LaRu2SiP [I4mm]
functional: r²SCAN
energy of formation: -1.08 eV/atom

Ru2PtAl3 [No. 65], at a pressure of 4.5 GPa
functional: r²SCAN
volume: 13.2 Å³/atom

KBC [No. 194]
functional: PBEsol
shear modulus (Hill average): 101.5 GPa
Young's modulus (Hill average): 239.5 GPa
elastic constant C11: 391.7 GPa
elastic constant C12: 66.37 GPa
elastic constant C13: -1.58 GPa
elastic constant C33: 256.1 GPa

WN (tungsten mononitride) [No. 189]
functional: SOGGA
density of states within about 0.2 eV of the Fermi level: 0.799 states/eV per atom

LiIrBi2O6 [No. 146], (11-20) plane strained biaxially by -1.2%
functional: mBEEF
computed band gap: 0.00 eV

Y2N [No. 166]
functional: rVV10
energy of formation: -1.16 eV/atom

MgZnCuInS4 [I-4]
functional: r²SCAN
volume: 21.1 Å³/atom

rutile tin(IV) oxide
functional: r²SCAN-L
computed band gap: 1.24 eV
expt.: band gap = 3.5 eV (approximate)

TaNbV [No. 74]
functional: r²SCAN-L
volume: 16.8 Å³/atom

Ba2SrIn [No. 99]
functional: HSE06
computed band gap: 0.00 eV

Mg2HgZnSe4 [R3m]
functional: PET-MAD-S 1.6 (machine-learned potential)
energy of formation: -0.99 eV/atom

La3Y3Mg2InAl3 [No. 44]
functional: PBEsol
volume: 26.1 Å³/atom